Simulation summary

- Nb10Si6C (P-31m), neutral Nb interstitial, 34-atom cell, from the pure elements: optB88-vdW (remark: doubtful: it includes the strain energy of another functional's geometry) defect formation enthalpy ΔHf 5.08 eV